Calculated properties

We ran HSE on CsLi2Cl3 (space group Immm) and found that its maximum zone-centre vibrational frequency of the computational cell is 346.2 1/cm. When InTe (space group Pnnm) is calculated with GGA-PBEsol, the maximum zone-centre vibrational frequency of the computational cell is 180.2 1/cm.